dried a-SiO$_2$ with strained, exposed Si sites and 1.4 free OH/nm², reaction SiH3Cl → SiH3* + Cl*, in-plane cell area 1.45 nm², pressure of the gas 10 Pa
functional: transition-state theory on HSE06-D3(BJ)//r²SCAN+rVV10
remark: r2SCAN+rVV10 missed its lab check on sticking probabilities; one patch of a glass that a learned potential made; the slab has a lower form
log10 of net reaction events per site per second at 150 °C, disregarding competing reactions: -1.3
log10 of net reaction events per site per second at 250 °C, disregarding competing reactions: -1.0
log10 of net reaction events per site per second at 350 °C, disregarding competing reactions: -0.7
log10 of net reaction events per site per second at 450 °C, disregarding competing reactions: -0.5